DFT results

r2SCAN-D4//ωB97X-D3(BJ) predicts that electron-attachment-induced OH loss from gas-phase Sb(OH)2 giving Sb(OH)⁻ (remark: not checked against measurements) has a thermodynamic threshold (T = 0 K) of 2.31 eV.
ωB97M-V//ωB97X-D3(BJ) gives the gas-phase ion-pair formation e⁻ + Mo(allyl)(CO)2 → Mo(CO)2⁺ + allyl⁻ + e⁻ (remark: not checked against measurements; far from the other functionals; a ground state's spin is unsure) a thermodynamic threshold (T = 0 K) of 9.13 eV.